DFT results

* Al₂Cu (No. 140), nitrogen interstitial neighboring an aluminum vacancy: DFT-r2SCAN defect relaxation volume (192-site supercell) 3.0 Å^3, minimum interatomic distance between the defect atom and Al 1.87 Å, d(N–vac) 2.98 Å
* diamond-cubic Ge (No. 227), nitrogen at a substitutional site neighboring antimony at a substitutional site, in its lowest form at each charge: DD-r2SCAN lowest principal value of the force dipole tensor at defect charge q = 0 (positive when it dilates the crystal) -11.1 eV, intermediate principal elastic dipole component, charge 0 (sign convention: positive = expansive) -11.1 eV, highest principal component of the elastic dipole tensor, P_max (charge state 0, positive for expansion of the host) 8.1 eV